Simulation summary

GeSb2Se2Te2, 2D sheet / LDA (remark: doubtful) / ionisation energy: 6.1 eV
YInSe2Cl2, 2D sheet, using the YInTe2Cl2 cell parameters / GGA-PBEsol (remark: doubtful) / ionisation energy: 6.6 eV
indium monosulfide, 2D sheet, ΔL/L0 = +1.6% along the in-plane direction orthogonal to a shortest lattice vector, other dimensions clamped / GGA-PBE / ionisation energy: 6.3 eV
ordered MoS1.5Se0.5, 2D sheet / GGA-PBEsol / ionisation energy: 5.8 eV
SrBi2Te4, 2D sheet / GGA-PBEsol / ionisation energy: 5.6 eV
WSSe, sheet / GGA-PBEsol (remark: doubtful) / ionisation energy: 5.1 eV
BiSbS3, sheet / GGA-PBE (remark: doubtful) / ionisation energy: 6.2 eV
VReS4, sheet, +1.5% uniaxial strain along a shortest lattice vector / GGA-PBE / ionisation energy: 5.6 eV
Sb2AsPO8, 2D sheet / LDA (remark: doubtful) / ionisation energy: 6.9 eV
HfPtS4, 2D sheet, biaxially strained in plane by +1.5% / HSE03 / ionisation energy: 6.5 eV
ScSbSeTe2, 2D sheet / GGA-PBEsol (remark: doubtful) / ionisation energy: 5.0 eV
ordered MoS0.5Se1.5, 2D sheet, uniaxial Δa/a0 = -3%, with a the shortest lattice vector / vdW-DF-cx (remark: doubtful) / ionisation energy: 5.3 eV
chromium(III) chloride, 2D sheet / LDA / ionisation energy: 6.5 eV
ordered HfSe1.5S0.5, 2D sheet / GGA-PBEsol / ionisation energy: 5.6 eV
Cu2MnBr6, 2D sheet / LDA / ionisation energy: 6.0 eV
ordered AlTe0.25Se0.5S0.25, 2D sheet / PBE0@PBE (remark: doubtful) / ionisation energy: 6.1 eV